DFT results

| Crystal | Case | Theory | Remark | Result |
|---|---|---|---|---|
| the reaction Al(CH3)3Cl* → Al(CH3)3* + Cl* on Al/Ni-terminated NiAl(110) | - | optB88-vdW//rev-vdW-DF2 | this method puts whole depositions too far uphill | reaction energy (each species adsorbed separately) -0.14 eV |
| amorphous Si3N4 with 4.3 NH2 and 4.3 NH per nm² | reaction N-H* + ZrCl4 → N-ZrCl3* + HCl, 1.16 nm² cell | HSE06-D3(BJ)//r²SCAN+rVV10 | not checked against measurements; its edge-sharing tetrahedra may be unusually reactive; one patch of a glass that a learned potential made; the slab has a lower form | reaction energy (from the separated reactants to the adsorbed products) -1.22 eV; reaction energy (from the separated reactants to the separated products) -0.75 eV; desorption energy of the gaseous product 0.47 eV |
| surface reaction CH₃N(CH₂)CHCHN(CH₂)CH₃* → CH₃N(CH₂)CHCHN(CH₂)CH₂* + H* on the Ni-terminated δ-Ni₂Si(100) surface (axes b < a < c) | - | RPBE//rev-vdW-DF2 | not checked against measurements | reaction energy (each species adsorbed separately) 0.72 eV |
| surface decomposition of SiF₃CH₃* to SiF₂CH₃* + F* on the Si termination of Mo₃Si(110) | - | r²SCAN+rVV10//rev-vdW-DF2 | not checked against measurements | reaction energy (each species adsorbed separately) 0.10 eV |
| scission of AlFI₂* into AlFI* and I* on γ-TiAl(110) terminated by Al | - | RPBE//rev-vdW-DF2 | this method puts whole depositions too far uphill | reaction energy (each species adsorbed separately) 0.09 eV |
| hydroxylated hexagonal La2O3(0001), with 10.0 OH per nm² | reaction O-H* + MoO2Cl2 → O-MoO2Cl* + HCl (first ligand exchange), 1.20 nm² cell | RPBE//r²SCAN+rVV10 | not checked against measurements | reaction energy (from the separated reactants to the separated products) -0.69 eV; reaction energy (from the separated reactants to the separated products, at the best site found) -0.52 eV; reaction energy (from the separated reactants to the adsorbed products, before desorption) -0.76 eV; desorption energy of the gaseous product 0.08 eV |
| the reaction AlBrCl* → AlBr* + Cl* on Al-terminated Al3Ta(110) | - | RPBE//rev-vdW-DF2 | this method puts whole depositions too far uphill; the surface itself rearranges | reaction energy (each species adsorbed separately) 0.50 eV |
| decomposition of the BH adsorbate to B and H adatoms on iridium (211) | - | r²SCAN+rVV10//rev-vdW-DF2 | not checked against measurements | reaction energy (each species adsorbed separately) -0.62 eV |
| stepped 4H-SiC(0001̄) surface with bilayer steps, H-terminated except at the reaction site | reaction SiF4(g) → SiF3* + F* (dissociative adsorption; SiF3 goes to the C atom and F to the Si atom) at an atom of a step's edge and a top atom bonded to it (bare Si and bare C), lateral cell area of 2.62 nm² | RPBE//r²SCAN+rVV10 | not checked against measurements | reaction energy (from the separated reactants to the product) -2.53 eV |
| reaction HfN* → Hf* + N* on Hf/N-terminated HfN(100) | - | optB88-vdW//rev-vdW-DF2 | this method puts whole depositions too far uphill; the program warned about an electronic state | reaction energy (each species adsorbed separately) 2.98 eV |
| surface reaction CHNH_ads → CNH_ads + H_ads on single-crystal Rh(111) | - | optB88-vdW//rev-vdW-DF2 | not checked against measurements | reaction energy (each species adsorbed separately) 0.02 eV |
| surface reaction TiCpCl3(ads) + AlCl₃(ads) → TiCpCl2(ads) + AlCl₄(ads) on Al-terminated Al₃Ti(110) | - | optB88-vdW//rev-vdW-DF2 | this method puts whole depositions too far uphill | reaction energy (each species adsorbed separately) -0.41 eV |
| CH₃N(C)CHCH₂* dissociation to CH₃N(C)CHCH* + H* on the CoAl(110) surface exposing both Al and Co | - | RPBE//rev-vdW-DF2 | not checked against measurements; the program warned about an electronic state | reaction energy (each species adsorbed separately) -0.49 eV |
| the reaction SiBr3Cl* → SiBr2Cl* + Br* on Si-terminated tetragonal WSi2(112) | - | rev-vdW-DF2 | not checked against measurements | reaction energy (each species adsorbed separately) -1.65 eV |
| clean (111) surface of platinum | reaction MoCp2H2 → C10H11Mo* + H* (by C-H scission; MoCp2H2 = bis(cyclopentadienyl)dihydridomolybdenum), slab cell with a surface area of 1.07 nm² | rev-vdW-DF2//r²SCAN+rVV10 | not checked against measurements; its electronic state is in doubt | reaction energy (from the separated reactants to the adsorbed products) -3.08 eV |
| CH₃OH(ads) → CH₃(ads) + OH(ads) on mixed-terminated (N/Ti) TiN(100) | - | rev-vdW-DF2 | not checked against measurements | reaction energy (each species adsorbed separately) -0.74 eV |